DFT results

Calculations on TaSTe (space group F-43m, No. 216) with HSE06 hybrid DFT yield an atomic volume of 24.5 Å³ per atom. Calculations on In3GaN4 (space group R-3m, No. 166) with GGA-PBEsol yield an atomic volume of 11.8 Å³ per atom.